First-principles data

| formula | system | theory | remark | core-level Ta 4f7/2 binding-energy shift (relative to the substrate's own line) [eV] | initial-state part of the Ta 4f7/2 shift (relative to the substrate's own line) [eV] | final-state (screening) part of the Ta 4f7/2 shift (relative to the substrate's own line) [eV] |
|---|---|---|---|---|---|---|
| structurally distorted (100)-oriented cubic TaN with a bare surface | surface Ta atom (bonded to 5 N, and to P of the adsorbate; 0.6 Å below the adsorbate-free surface's top heavy atom) beside intact adsorbed PH3, areal coverage of 0.65 per square nanometer | r²SCAN ΔSCF on r²SCAN+rVV10 geometries | its lab check passed, but had no case like this; the thin slab distorts; the surface is metastable, as it has a lower form; the slab is probably too thin, so it may be 0.4 eV off | -0.22 | -0.34 | 0.12 |